First-principles data

Crystal	System	Theory	C-H bond length in the transition state (breaking bond) [Å]	abs(ν_imag) at the TS, rigid slab [1/cm]	Q_ads^TS (Bader, net) [e]	ΔE_ZPE‡ for the forward reaction [eV]
reaction cod* → cyclo[CCH2CH2CHCHCH2CH2CH]* + H* on Ru(0001)	cod: 1,5-cyclooctadiene	rev-vdW-DF2	1.54	784	-0.64	-0.12